DFT results

formula	space group	system	method	result
Al3As2Sb	Immm	-	DFT-PBEsol	formation energy -0.14 eV per atom
Pb6SSe4Te	P3m1	+1.2% biaxial strain in the (0001) plane	DFT-PBEsol	calculated smallest direct gap 0.298 eV